Crystal	Space group	System	Functional	Remark	E(ε) − E(0) [meV atom⁻¹]
monoclinic SnTaSe4	#10	uniaxial strain ∥ [001]: +3%	r2SCAN	doubtful: it includes the strain energy of another functional's geometry	7.695